First-principles data

## Te on Se's site beside a vacancy of Se in the same plane in free-standing monolayer 2H-WSe2
r2SCAN+rVV10 results
stable charge state at midgap Fermi level: 0.00 e